Computed values

| compound | case | method | remark | bond dissociation energy (BDE) at 0 K [eV] |
|---|---|---|---|---|
| gas-phase dissociation ZrCp(NH2)2 → ZrCp(NH2) + NH2 | - | PBE0-D3(BJ)//ωB97X-D3(BJ) | not checked against measurements | 4.20 |
| the gas-phase dissociation WO2Cl2 → WOCl2 + O | - | ωB97M-V//ωB97X-D3(BJ) | not checked against measurements; a ground state's spin is unsure | 6.85 |
| the gas-phase dissociation MoH(CO)5 → MoH(CO)4 + CO | - | r2SCAN-D4//ωB97X-D3(BJ) | not checked against measurements | 1.55 |
| gas-phase dissociation SbEtCl2 → SbEtCl + Cl | - | B2GP-PLYP-D3(BJ)//ωB97X-D3(BJ) | not checked against measurements | 3.44 |
| reaction IrCl(PF₃)(g) → IrCl(g) + PF₃(g) | - | ωB97M-V//ωB97X-D3(BJ) | not checked against measurements | 2.24 |
| gas-phase dissociation PGMEA → CH3OCH2CHCH3 + OAc | parent molecule: 1-methoxy-2-propyl acetate | B2GP-PLYP-D3(BJ)//ωB97X-D3(BJ) | not checked against measurements | 3.74 |
| reaction Mo(C₆H₆)(CO)₃(g) → Mo(CO)₃(g) + C₆H₆(g) | - | ωB97M-V//ωB97X-D3(BJ) | not checked against measurements | 2.65 |
| SiFBr → SiF + Br (gas phase) | - | ωB97M-V//ωB97X-D3(BJ) | not checked against measurements | 3.93 |
| gas-phase dissociation SiF3(NHMe) → SiF2(NHMe) + F | - | B2GP-PLYP-D3(BJ)//ωB97X-D3(BJ) | not checked against measurements | 6.95 |
| InH₂F → InHF + H (gas phase) | - | CCSD(T)//ωB97X-D3(BJ) | not checked against measurements | 2.94 |
| gas-phase dissociation Mo(NtBu)F → Mo(NtBu) + F | - | r2SCAN-D4//ωB97X-D3(BJ) | not checked against measurements; a ground state's spin is unsure | 6.66 |
| gas-phase dissociation Mo(cod)(CO)4 → Mo(cod)(CO)3 + CO | cod: 1,5-cyclooctadiene | r2SCAN-D4//ωB97X-D3(BJ) | not checked against measurements | 1.61 |
| reaction Hf(SH)₃(g) → Hf(SH)₂(g) + SH(g) | - | r2SCAN-D4//ωB97X-D3(BJ) | not checked against measurements | 4.13 |
| the gas-phase dissociation InMe(NEtMe) → InMe + NEtMe | - | CCSD(T)//ωB97X-D3(BJ) | not checked against measurements | 1.09 |
| MoH₂Cl₄ → MoH₂Cl₃ + Cl (gas phase) | - | r2SCAN-D4//ωB97X-D3(BJ) | not checked against measurements; the neutral has a lower form | 2.15 |
| Al–Cl bond in gas-phase AlCl | - | r2SCAN-D4//ωB97X-D3(BJ) | not checked against measurements | 5.15 |
| gas-phase dissociation NbCl4(NHMe) → NbCl3(NHMe) + Cl | - | r2SCAN-D4//ωB97X-D3(BJ) | not checked against measurements | 3.24 |
| gas-phase dissociation V(NMe2)2 → V(NMe2) + NMe2 | - | B2GP-PLYP-D3(BJ)//ωB97X-D3(BJ) | not checked against measurements | 3.28 |
| CH₃CHF₂ → CH₃CHF + F (gas phase) | parent molecule: 1,1-difluoroethane | r2SCAN-D4//ωB97X-D3(BJ) | not checked against measurements | 5.00 |
| MnCl(CO)₂ → Mn(CO)₂ + Cl (gas phase) | - | r2SCAN-D4//ωB97X-D3(BJ) | not checked against measurements | 3.80 |
| the gas-phase dissociation AuCl(CO) → Au(CO) + Cl | - | ωB97M-V//ωB97X-D3(BJ) | not checked against measurements | 4.67 |
| Cu–Cl bond in gas-phase CuCl | - | ωB97M-V//ωB97X-D3(BJ) | not checked against measurements | 3.80 |
| gas-phase dissociation TiCpF → TiCp + F | - | ωB97M-V//ωB97X-D3(BJ) | not checked against measurements; a ground state's spin is unsure | 6.75 |
| reaction W(C₆H₆)(CO)₂(g) → W(CO)₂(g) + C₆H₆(g) | - | ωB97M-V//ωB97X-D3(BJ) | not checked against measurements | 3.55 |
| gas-phase dissociation SiCl3(OMe) → SiCl3 + OCH3 | - | CCSD(T)//ωB97X-D3(BJ) | not checked against measurements | 5.13 |
| MoF₅(NCO) → MoF₄(NCO) + F (gas phase) | - | PBE0-D3(BJ)//ωB97X-D3(BJ) | not checked against measurements | 3.51 |
| gas-phase dissociation FeCp(SiH3)(CO) → FeCp(CO) + SiH3 | - | r2SCAN-D4//ωB97X-D3(BJ) | not checked against measurements | 2.11 |
| W–O bond in gas-phase WO | - | ωB97M-V//ωB97X-D3(BJ) | not checked against measurements; includes a large, rough spin-orbit shift; a ground state's spin is unsure | 7.31 |
| Si(NC₄H₈)(g) dissociating to Si(g) and NC₄H₈(g) | ligand: pyrrolidino | ωB97M-V//ωB97X-D3(BJ) | not checked against measurements | 3.88 |
| SnH₃(OH) → SnH₂(OH) + H (gas phase) | - | ωB97M-V//ωB97X-D3(BJ) | not checked against measurements | 3.14 |
| AsOBr → AsO + Br (gas phase) | - | r2SCAN-D4//ωB97X-D3(BJ) | not checked against measurements | 3.02 |
| gas-phase dissociation MgCpBr → MgCp + Br | - | r2SCAN-D4//ωB97X-D3(BJ) | not checked against measurements | 4.26 |